Computed values

r2SCAN meta-GGA run on Sc4ZrTiO2 [P-6m2, No. 187], superlattice period 1 + 1 finished: density of states within about 0.4 eV of the Fermi level = 0.864 states/eV per atom